Computed values

Calculations on a Cl substitutional on Ni in Al3Ni5 (Cmmm, #65) (Ni 4e site, a < b) with LAK + defect scattering theory (remark: not checked against measurements) yield a residual resistivity in the dilute limit (averaged over directions) of 45.7 μΩ cm per at.%. With r2SCAN+rVV10, we obtain for CHF3 on Si(100)(2×1) with a single OH and a single H on each dimer, the OH groups aligned on one side of the row (associative (non-dissociative) adsorption at 0.85 nm⁻²) a deformation energy of the surface of 0.05 eV, a deformation energy of the adsorbate of 0.01 eV, an interaction energy of the deformed adsorbate and surface of -0.39 eV, a nonlocal dispersion term of the adsorption energy of -0.17 eV, a zero-point energy change on adsorption of 0.02 eV and a highest harmonic wavenumber of the adsorbate of 3165 cm-1. With GGA-PBEsol, we obtain for coherently strained V on Nb(100) (remark: the same calculation in r2SCAN+rVV10 missed its lab check on wetting) an energy per atom to add monolayer 1 from the unstrained bulk metal (negative if it wets) of 0.17 eV, an energy per atom to add monolayer 2 from the unstrained bulk metal of 0.22 eV, an energy per atom to add monolayer 3 from the unstrained bulk metal of 0.10 eV, a change in surface energy from the first monolayer, against the bulk metal of 0.25 J/m² and an energy per atom to bury the first monolayer under the substrate's top layer of -0.09 eV. With LAK on r2SCAN geometries, we obtain for an O atom (bonded to 3 In; 2.96 Å from the defect) at an O vacancy holding two H (charge 0; as two H on metals; the missing O was bonded to 3 In and 1 Ga; nearest metals Ga at 1.9 Å, In at 2.3 Å, In at 2.6 Å, In at 2.6 Å and Ga at 3.3 Å) in amorphous In-Ga-Zn oxide (In:Ga:Zn = 2:1:2) (remark: such values missed their lab check; a learned potential made the glass) a quadrupole coupling C_Q of ¹⁷O of 4.79 MHz. Calculations on the B-transfer step from adsorbed BOH to the Mo(321) surface, BOH* → OH* + B* with harmonic transition-state theory on optB88-vdW//rev-vdW-DF2 (remark: the same calculation in rev-vdW-DF2 missed its lab check on barriers) yield a log10 of the forward rate constant in s⁻¹ (200 °C) of 6.4, a log10 of the forward rate constant in s⁻¹ (300 °C) of 7.5, a log10 of the forward rate constant in s⁻¹ (400 °C) of 8.3 and a log10 of the backward rate constant in s⁻¹ (300 °C, per site at unit coverages) of 4.4. Calculations on o-Hf0.5Zr0.5O2 (Pca2₁, polar) ((001) growth plane, +2% biaxial strain, disorder represented by a single quasi-random Hf16Zr16O64 supercell) with r2SCAN+rVV10 yield a density of 8.042 g/cm³ and an effective polar phonon frequency of 287 cm-1. Calculations on C-for-S substitution in a freestanding 1T-phase SnS2 monolayer with r2SCAN+rVV10 with spin–orbit coupling (remark: the same atoms are lower as another defect; such values missed their lab check) yield a transition level above valence band (+1/0) of 1.17 eV, a transition level below conduction band (+1/0) of 0.78 eV and a transition level relative to the vacuum level (+1/0) of -5.94 eV. With rev-vdW-DF2, we obtain for the reaction RuCp2(g) + CH3OH(g) → Ru(s) + 2 CpH(g) + HCHO(g) (remark: this method missed its lab check, putting depositions too far uphill) an electronic reaction energy of 1.19 eV, a reaction free energy with each gas at 1 bar (200 °C) of 0.16 eV, a reaction free energy with each gas at 1 bar (300 °C) of -0.03 eV and a reaction free energy with each gas at 1 bar (400 °C) of -0.21 eV. Calculations on LuGe2 (Cmcm, #63) ((010) surface orientation, [001] transport direction, no grain boundaries, purely diffuse surface scattering) with r2SCAN + a Boltzmann size-effect model (remark: not checked against measurements; its bulk resistivity comes from a calculation that missed its lab check) yield a thin-film resistivity at 295 K (5 nm thick) of 22.0 μΩ cm, a thin-film resistivity at 295 K (10 nm thick) of 19.1 μΩ cm and a thin-film resistivity at 295 K (20 nm thick) of 17.7 μΩ cm. With RPBE-D3//r2SCAN+rVV10, we obtain for thiophene adsorbed on amorphous SiO2 with 2.1 OSiMe3 and 2.1 OH per nm² (coverage 0.69 per nm², intact) (remark: not checked against measurements; one small patch, and a learned potential made the glass; the surface is metastable, as it has a lower form) an adsorption energy (negative if bound) of -0.49 eV. With LAK + Landauer transport, we obtain for the Σ3 [1-10] (441)/(225) asymmetric tilt boundary in fcc silver (remark: the same calculation in r2SCAN missed its lab check) a specific resistance of 0.0868 fΩ m², a mean electron reflection probability (incident from the (441) grain) of 8.70 %, a mean electron reflection probability (incident from the (225) grain) of 5.56 % and a Landauer conductance per area of 0.8221 ×10¹⁵ S/m². With r²SCAN, we obtain for Al on Si's site at the single Shockley stacking fault (4,2) on (0001) in SiC (P6_3mc, #186) (6H polytype, Zhdanov symbol read towards the Si-terminated face, charge state q = -1) (remark: not checked against measurements) a segregation energy (on the site nearest the fault plane, negative if bound, from the side of the polar fault on which the guest's energy is lower) of 0.004 eV and a segregation energy (on the lowest site near the fault, negative if bound, from the side of the polar fault on which the guest's energy is lower) of -0.043 eV. Calculations on an O atom (bonded to 2 In and 1 Ga; 2.12 Å from the defect) at an O vacancy (charge +2; the missing O was bonded to 1 In and 2 Ga; nearest metals In at 2.2 Å, Ga at 2.2 Å, Ga at 2.3 Å, In at 3.4 Å and Zn at 3.4 Å) in a-InGaZnO (In:Ga:Zn = 2:3:1) with HSE06 on r2SCAN geometries (remark: such values missed their lab check; a learned potential made the glass) yield a quadrupole coupling C_Q of ¹⁷O of 5.98 MHz. With r2SCAN+rVV10, we obtain for La/Ta co-doped tetragonal ZrO2 (P42/nmc) with 3.12% La and 3.12% Ta on the cation sites (zero stress, one Zr30LaTaO64 special quasirandom structure (SQS)) a density of 6.238 g/cm³ and an effective polar phonon frequency of 191 cm-1. Calculations on the removal of one surface atom as GaCl3(g) on reconstructed clean β-Ga2O3(010) surface after adsorption of 7.3 HCl molecules per nm² (surface area of 1.37 nm² per cell) with RPBE//r2SCAN+rVV10 (remark: not checked against measurements; a rebuilt layer, which a real surface needn't reach; an upper bound) yield a removal energy (at the easiest site found, with any ligands taken from the surface) of 0.22 eV. Calculations on gaseous SnMeBr2 (name: dibromo(methyl)tin) with binary-encounter-Bethe (BEB) theory on Hartree-Fock orbitals with an ωB97M-V threshold (remark: not checked against measurements) yield a total electron-impact ionization cross section at 70 eV of 14.6 Å², a total electron-impact ionization cross section at 100 eV of 13.6 Å², a total electron-impact ionization cross section at 200 eV of 10.1 Å², a total electron-impact ionization cross section at 500 eV of 5.66 Å² and a total electron-impact ionization cross section at 1000 eV of 3.36 Å². Calculations on a-Al3Y (quenched from the liquid, stationary atoms) with r2SCAN + Kubo-Greenwood on PBEsol geometries (remark: this method missed its lab check on glasses; a learned potential made the glass) yield a residual resistivity of 130 μΩ cm. Calculations on MoOCl4 adsorbed on a-WO3 surface (4.1 OH nm⁻²) representing the native oxide of tungsten (A = 1.46 nm² per cell) with ωB97M-V//r2SCAN+rVV10 (remark: not checked against measurements; one patch of a glass that a learned potential made) yield a molecular adsorption energy (negative if bound) of -1.04 eV. With HSE06 on r2SCAN geometries, we obtain for a Ga atom (neighbours O at 1.83, 1.84, 1.87 and 1.90 Å; nearest metal Zn at 2.96 Å; 2.39 Å from the defect) at interstitial H (charge 0; as H on metal; nearest metals Zn at 1.8 Å, Zn at 1.8 Å, Ga at 2.4 Å, Ga at 2.7 Å and Zn at 3.0 Å) in a-InGaZnO (In:Ga:Zn = 1:3:6) (remark: a learned potential made the glass; the structure isn't a minimum in HSE06; this method's Ga and In couplings were 30 to 70% too small in two measured radicals; the isotropic part lacks core polarization; this form is never the stable one in HSE06) an isotropic ⁶⁹Ga hyperfine coupling of -37.3 MHz, a principal ⁶⁹Ga hyperfine value (smallest in size) of -36.7 MHz, a principal ⁶⁹Ga hyperfine value (middle in size) of -37.5 MHz and a principal ⁶⁹Ga hyperfine value (largest in size) of -37.7 MHz. With HSE, we obtain for a vacancy of Hf in monoclinic HfO2 (P21/c) (charge -1, spin 1/2, about C1 symmetry, nucleus: O with 1 O at 1.32 Å and 1 Hf at 2.73 Å, part of the defect and with the most spin) (remark: the state is in doubt) an isotropic ¹⁷O hyperfine coupling a of -52.2 MHz, an axial ¹⁷O hyperfine coupling b (A∥ = a + 2b) of -110 MHz, a quadrupole coupling eQVzz/h of ¹⁷O of 18.1 MHz, a field-gradient asymmetry η of 0.63, a net spin on the atom (in its Voronoi cell) of 0.645 electrons and a net s spin on the atom (in its PAW sphere) of 0.011 electrons. Calculations on an ordered monolayer of the thiol C10H5F17S (R-SH → RS* + H*, R = 1H,1H,2H,2H-perfluorodecyl, H* on a surface anion) on bare wurtzite ZnO(10-10) with optB88-vdW on rev-vdW-DF2 geometries (remark: this kind of calculation missed its lab check) yield a packing density with the lowest energy per molecule (out of 1.99, 2.39 and 2.98) of 2.39 molecules/nm². Calculations on the reaction HfCp(NMe2)3 → Hf(C5H5)(NMe2)2* + NMe2* (HfCp(NMe2)3 = (cyclopentadienyl)tris(dimethylamido)hafnium) at a full inhibitor layer of trimethoxy(propyl)silane (bound by Si(nPr)(OMe)3 → SiC5H13O2* + CH2O* + ½ H2; 2.0 per nm²) on bare W(110) (1.48 nm² cell) with rev-vdW-DF2//r2SCAN+rVV10 (remark: not checked against measurements; from a constrained structure, not a true saddle; the inhibitors move aside, over an unknown barrier) yield a transition-state energy (relative to the separated reactants) of 3.38 eV, an activation barrier (from the adsorbed state) of 4.20 eV and a shift of the transition-state energy by the inhibitor (inhibited less uninhibited surface, each at its best site) of 5.76 eV. With r2SCAN-D4//ωB97X-D3(BJ), we obtain for the gas-phase dissociation TaCl2I → TaCl2 + I (remark: not checked against measurements; a ground state's spin is unsure) a bond dissociation energy at 0 K of 3.38 eV. With transition-state theory on rev-vdW-DF2//r2SCAN+rVV10, we obtain for Mo(CO)6 adsorbed on (0001) face of beta-Si3N4 with a mixed termination of 6.0 Cl and 6.0 NH per square nanometre (lateral cell area 1.50 nm², under 10 Pa of gas) (remark: not checked against measurements) a log10 of the equilibrium fractional coverage by the intact molecule, ignoring reactions (250 °C) of -10.5. With PBEsol + Boltzmann transport with a constant mean free path, we obtain for HgPd (P2_13, #198) (cell and coordinates from the r²SCAN meta-GGA) (remark: the same calculation in r2SCAN missed its lab check) an ordinary weak-field Hall coefficient at 295 K (negative if electron-like) of -0.838 ×10⁻¹⁰ m³/C. Calculations on the gas-phase dissociative electron attachment e⁻ + RhCl(PF3) → RhCl⁻ + PF3 with ωB97M-V//ωB97X-D3(BJ) (remark: not checked against measurements; a ground state's spin is unsure; spin-contaminated) yield a thermochemical threshold energy at 0 K of 0.12 eV. Calculations on Ti in place of one Si atom in the top plane of the Mo/Si-terminated tetragonal MoSi2(110) surface with RPBE on rescaled rev-vdW-DF2 geometries (remark: the same calculation in rev-vdW-DF2 missed its lab check on pure metals) yield a substitution energy (Ti taken from solid Ti, Si returned to solid Si) of -0.36 eV and a segregation energy (from the like site 4.5 Å deep, negative if this site is favored) of -1.24 eV. Calculations on an isolated neutral Al–As atom pair (lowest-energy state found, with respect to the isolated atoms) with scalar-relativistic CCSD(T) (remark: not checked against measurements) yield an interaction energy (0.2 Å apart) of 8196.4 eV, an interaction energy (0.25 Å apart) of 5140.9 eV, an interaction energy (0.3 Å apart) of 3361.1 eV, an interaction energy (0.35 Å apart) of 2272.2 eV, an interaction energy (0.4 Å apart) of 1591.1 eV and an interaction energy (0.45 Å apart) of 1154.2 eV. With rev-vdW-DF2 on r2SCAN+rVV10 geometries, we obtain for one W atom on free-standing pristine monolayer h-BN, at 4% biaxial tension (remark: not checked against measurements; assumes that the spin changes freely) a barrier to pass through the sheet from where it lands of 2.62 eV. With r²SCAN, we obtain for an Pb atom dissolved interstitially in amorphous Al2O3 (total charge +3, E_F halfway between the band edges, sample mean over cells with the metal at each cell's lowest-energy site) (remark: not checked against measurements; a learned potential made the glass; charge or spin leaves the guest in some cells; the glass settled further in some cells) a solution energy (against bulk Pb) of 4.60 eV and a solution energy (against a free Pb atom) of 1.79 eV. Calculations on gaseous LuH3 (name: lutetium trihydride) with B2GP-PLYP-D3(BJ)//ωB97X-D3(BJ) (remark: not checked against measurements) yield a vertical ionization energy of 9.54 eV, an adiabatic ionization energy (the cation is rearranged) of 7.38 eV, a vertical electron affinity of 0.34 eV, an adiabatic electron affinity of 0.78 eV and an anion vertical detachment energy of 0.94 eV. Calculations on H⁺ dissociation from aqueous [VO(O2)2(H2O)]⁻ to form [VO(O2)2(OH)]²⁻ (ligand, in any protonation state: peroxide) with PBE0-D3(BJ)/SMD//B3LYP-D4 with no outer waters and a literature proton hydration energy (remark: the same calculation in ωB97M-V/SMD missed its lab check; the method's mean absolute error on like measurements is 4.1 log units) yield a pKa at 25 °C of 10.2.